| Crystal | Case | Method | Remark | Zn 1s binding energy shift in the initial-state approximation, relative to the Zn mean in the pristine film [eV] | Initial-state contribution to the Zn 1s binding energy shift, referenced to the same atom with no defect present [eV] |
|---|---|---|---|---|---|
| low-density non-crystalline InGaZnO4 (mass density 4.75 g/cm³) | Zn atom (bonded to 4 O; to 3 O without the defect; 3.82 Å from the defect) at an O vacancy (charge 0; the missing O was bonded to 3 In; nearest metals In at 1.9 Å, In at 2.1 Å, In at 2.4 Å, Ga at 3.3 Å and Ga at 3.6 Å) | r²SCAN | not checked against measurements; a learned potential made the glass; with the core hole its sign may differ | 0.51 | 0.23 |